HSE06 gives Zn on Si's site next to interstitial Cu in diamond cubic Si (space group Fd-3m) (charge 0, spin 1/2, about Cs symmetry, nucleus: Si with 4 Si at 2.36 to 2.37 Å, 3.82 Å from the atom with the most spin, mean of 2 alike) (remark: the isotropic part lacks core polarization) an isotropic ²⁹Si hyperfine coupling a of -12.8 MHz and an axial ²⁹Si hyperfine coupling b (A∥ = a + 2b) of -4.21 MHz.

PBEsol on HSE06 geometries predicts that a defect pair of a chlorine-on-carbon substitution and the carbon vacancy in 4H-silicon carbide (space group P63mc, #186) (4H polytype, charge +2, spin 1/2, on the quasi-cubic site of C and the quasi-cubic site of C, about C1 symmetry, nucleus: Si with 3 C at 1.87 to 1.90 Å and 1 Si at 2.65 Å, with the most spin) (remark: the isotropic part lacks core polarization) has an isotropic ²⁹Si hyperfine coupling a of -215 MHz and an axial ²⁹Si hyperfine coupling b (A∥ = a + 2b) of -27.9 MHz.

DD-PBE0 on HSE06 geometries predicts that a chromium-on-silicon substitution in quartz (silica) (space group P3221, #154) (charge -2, spin 2, about C2 symmetry, nucleus: Si with 4 O at 1.56 to 1.65 Å, 3.11 Å from the atom with the most spin, mean of 2 alike) (remark: the isotropic part lacks core polarization) has an isotropic ²⁹Si hyperfine coupling a of -0.52 MHz and an axial ²⁹Si hyperfine coupling b (A∥ = a + 2b) of -0.54 MHz.

PBEsol on HSE06 geometries predicts that an interstitial platinum atom in β-silicon nitride (space group P63/m, #176) (charge +1, spin 1/2, about Ci symmetry, nucleus: Si with 4 N at 1.73 to 1.74 Å, 5.65 Å from the atom with the most spin, mean of 2 alike) (remark: the isotropic part lacks core polarization) has an isotropic ²⁹Si hyperfine coupling a of -0.78 MHz and an axial ²⁹Si hyperfine coupling b (A∥ = a + 2b) of -0.22 MHz.